Simulation summary

formula, space group, theory, result
trigonal Cs3Hg2CdCl9, P-3m1, r2SCAN+rVV10 shifted to the HSE06 gap, zero-frequency electronic refractive index 1.92; optical permittivity ε_opt 3.70; refractive index at 589 nm 2.02; long-wavelength refractive-index anisotropy 0.006; Δn at 589 nm 0.003; direct absorption onset at α = 1 μm⁻¹ 2.45 eV
monoclinic Ca4O3F2, C2/m, r2SCAN shifted to the HSE06 gap, zero-frequency electronic refractive index 1.66; optical permittivity ε_opt 2.77; refractive index at 589 nm 1.68; long-wavelength refractive-index anisotropy 0.026; Δn at 589 nm 0.027; Abbe's number 45
Cs2MnZr3O8, R3m, r2SCAN+U shifted to the HSE06 gap, zero-frequency electronic refractive index 1.84; optical permittivity ε_opt 3.37; refractive index at 589 nm 1.87; long-wavelength refractive-index anisotropy 0.122; Δn at 589 nm 0.133; Abbe's number 34
orthorhombic Li3InAs2, Ibam, r2SCAN shifted to the HSE06 gap, zero-frequency electronic refractive index 3.07; optical permittivity ε_opt 9.42; refractive index at 589 nm 3.94; long-wavelength refractive-index anisotropy 0.291; Δn at 589 nm 0.776; direct absorption onset at α = 1 μm⁻¹ 1.75 eV
rhombohedral KLiPa2S6, R3, r2SCAN+rVV10 shifted to the HSE06 gap, zero-frequency electronic refractive index 2.62; optical permittivity ε_opt 6.87; refractive index at 589 nm 3.07; long-wavelength refractive-index anisotropy 0.030; Δn at 589 nm 0.042; direct absorption onset at α = 1 μm⁻¹ 2.54 eV
trigonal Cs3Cd2SnF9, P-3m1, r2SCAN shifted to the HSE06 gap, zero-frequency electronic refractive index 1.66; optical permittivity ε_opt 2.77; refractive index at 589 nm 1.70; long-wavelength refractive-index anisotropy 0.003; Δn at 589 nm 0.003; Abbe's number 28
PtHBr, Ama2, r2SCAN+rVV10 shifted to the HSE06 gap, zero-frequency electronic refractive index 2.71; optical permittivity ε_opt 7.37; refractive index at 589 nm 3.03; long-wavelength refractive-index anisotropy 0.856; Δn at 589 nm 1.178; Abbe's number 5.2
tetragonal BaSeS2, P-421m, r2SCAN+rVV10 shifted to the HSE06 gap, zero-frequency electronic refractive index 2.53; optical permittivity ε_opt 6.40; refractive index at 589 nm 2.72; long-wavelength refractive-index anisotropy 0.085; Δn at 589 nm 0.117; direct absorption onset at α = 1 μm⁻¹ 2.62 eV
tetragonal CsLi2SbS4, I-42m, r2SCAN+rVV10 shifted to the HSE06 gap, zero-frequency electronic refractive index 2.07; optical permittivity ε_opt 4.30; refractive index at 589 nm 2.16; long-wavelength refractive-index anisotropy 0.008; Δn at 589 nm 0.011; Abbe's number 16
monoclinic NaGeSe2, P2/m, r2SCAN+rVV10 shifted to the HSE06 gap, zero-frequency electronic refractive index 2.44; optical permittivity ε_opt 5.98; refractive index at 589 nm 2.65; long-wavelength refractive-index anisotropy 0.205; Δn at 589 nm 0.237; direct absorption onset at α = 1 μm⁻¹ 1.58 eV
hexagonal BaMnH9, P63/mmc, r2SCAN shifted to the HSE06 gap, zero-frequency electronic refractive index 1.95; optical permittivity ε_opt 3.82; refractive index at 589 nm 2.01; long-wavelength refractive-index anisotropy 0.054; Δn at 589 nm 0.060; Abbe's number 26
RbK2LiH4, Cmcm, r2SCAN shifted to the HSE06 gap, zero-frequency electronic refractive index 1.60; optical permittivity ε_opt 2.55; refractive index at 589 nm 1.64; long-wavelength refractive-index anisotropy 0.012; Δn at 589 nm 0.012; Abbe's number 19
trigonal SrZrV2O8, P-3m1, r2SCAN shifted to the HSE06 gap, zero-frequency electronic refractive index 1.95; optical permittivity ε_opt 3.79; refractive index at 589 nm 2.00; long-wavelength refractive-index anisotropy 0.079; Δn at 589 nm 0.078; Abbe's number 25
trigonal CsCaUBr6, P-31c, r2SCAN+U shifted to the HSE06 gap, zero-frequency electronic refractive index 1.68; optical permittivity ε_opt 2.81; refractive index at 589 nm 1.71; long-wavelength refractive-index anisotropy 0.013; Δn at 589 nm 0.016; Abbe's number 23
triclinic C10H12O4, P-1, r2SCAN+rVV10 shifted to the HSE06 gap, zero-frequency electronic refractive index 1.95; optical permittivity ε_opt 3.82; refractive index at 589 nm 2.31; long-wavelength refractive-index anisotropy 1.036; Δn at 589 nm 1.762; direct absorption onset at α = 1 μm⁻¹ 2.50 eV
C10H22MgN4O16P4, P-1, r2SCAN+rVV10 shifted to the HSE06 gap, zero-frequency electronic refractive index 1.63; optical permittivity ε_opt 2.67; refractive index at 589 nm 1.65; long-wavelength refractive-index anisotropy 0.129; Δn at 589 nm 0.137; Abbe's number 54
monoclinic NaSbP2S6, P21/c, r2SCAN shifted to the HSE06 gap, zero-frequency electronic refractive index 2.56; optical permittivity ε_opt 6.54; refractive index at 589 nm 2.77; long-wavelength refractive-index anisotropy 0.088; Δn at 589 nm 0.138; Abbe's number 8.3
RbMg4Bi2As, P4/mmm, r2SCAN shifted to the HSE06 gap+SOC, zero-frequency electronic refractive index 3.10; optical permittivity ε_opt 9.60; refractive index at 589 nm 3.56; long-wavelength refractive-index anisotropy 0.117; Δn at 589 nm 0.025; direct absorption onset at α = 1 μm⁻¹ 0.87 eV
monoclinic C10H10N2S6Zn, C2/c, r2SCAN+rVV10 shifted to the HSE06 gap, zero-frequency electronic refractive index 1.93; optical permittivity ε_opt 3.71; refractive index at 589 nm 2.00; long-wavelength refractive-index anisotropy 0.234; Δn at 589 nm 0.282; Abbe's number 16
Sr3BiV3O12, C2/m, r2SCAN shifted to the HSE06 gap, zero-frequency electronic refractive index 2.07; optical permittivity ε_opt 4.29; refractive index at 589 nm 2.13; long-wavelength refractive-index anisotropy 0.048; Δn at 589 nm 0.045; Abbe's number 24
tetragonal K2MgBr2Cl2, I4/mmm, r2SCAN+rVV10 shifted to the HSE06 gap, zero-frequency electronic refractive index 1.68; optical permittivity ε_opt 2.81; refractive index at 589 nm 1.70; long-wavelength refractive-index anisotropy 0.016; Δn at 589 nm 0.017; Abbe's number 42
tetragonal La2NbO5, I4/m, r2SCAN shifted to the HSE06 gap, zero-frequency electronic refractive index 2.34; optical permittivity ε_opt 5.48; refractive index at 589 nm 2.73; long-wavelength refractive-index anisotropy 0.436; Δn at 589 nm 1.203; direct absorption onset at α = 1 μm⁻¹ 2.49 eV
trigonal SrCa(SO4)2, P-3m1, r2SCAN shifted to the HSE06 gap, zero-frequency electronic refractive index 1.56; optical permittivity ε_opt 2.45; refractive index at 589 nm 1.57; long-wavelength refractive-index anisotropy 0.020; Δn at 589 nm 0.020; Abbe's number 80
trigonal Li2PaF6, P-31m, r2SCAN shifted to the HSE06 gap, zero-frequency electronic refractive index 1.51; optical permittivity ε_opt 2.28; refractive index at 589 nm 1.52; long-wavelength refractive-index anisotropy 0.010; Δn at 589 nm 0.010; Abbe's number 73